DFT results

Crystal	Space group	Case	Functional	Result
PdSSe	#156	2D sheet, 1 layer	r2SCAN+D3(BJ)	⟨d<sub>NN</sub>⟩ 2.431 Å; distance between the outermost atomic planes 2.602 Å; a-axis lattice constant 3.580 Å
Rb4Al2InGa3	Cm	-	r2SCAN meta-GGA	formation energy per atom -0.16 eV per atom
LaPt4Ag	F-43m	Ni substituting for Pt, 1 in 16	r2SCAN meta-GGA	D(E) averaged from about 0.4 eV below to about 0.4 eV above E<sub>F</sub> 0.588 states/eV per atom
Ba<sub>2</sub>MgO<sub>6</sub>Pt	#225	Sn on the Mg site, 1 in 4	rev-vdW-DF2	D(E) averaged from about 0.4 eV below to about 0.4 eV above E<sub>F</sub> 0.588 states/eV per atom
anti-ThCr2Si2-type BiLa<sub>2</sub>O<sub>2</sub>	-	-	HSE06 hybrid DFT	D(E) averaged from about 0.4 eV below to about 0.4 eV above E<sub>F</sub> 0.135 states/eV per atom
AsBaBiCu	#129	-	DFT (PBEsol)	D(E) averaged from about 0.4 eV below to about 0.4 eV above E<sub>F</sub> 0.529 states/eV per atom
InLa<sub>3</sub>NiS<sub>7</sub>	#173	-	r2SCAN+rVV10	net μ<sub>spin</sub> per cell 4 μ_B; maximum local spin moment 1.421 μ_B
Cu<sub>2</sub>Sn<sub>2</sub>Sr	#2	-	MVS	D(E) averaged from about 0.4 eV below to about 0.4 eV above E<sub>F</sub> 0.351 states/eV per atom
(100) CaInMg surface	#129	13.3 Å film	BEEF-vdW	E<sub>surf</sub> 0.73 J m⁻²
MgSn<sub>4</sub>Te<sub>5</sub>	#12	-	HSE06 hybrid DFT	calculated largest gap near E<sub>F</sub> 0.275 eV; calculated HOMO-LUMO gap 0.275 eV
AsCNbZr	#164	-	r2SCAN meta-GGA	D(E) averaged from about 0.4 eV below to about 0.4 eV above E<sub>F</sub> 0.220 states/eV per atom
W3Si5Ge	C2	-	PET-OMAD-S (machine-learned potential)	formation energy per atom -0.31 eV per atom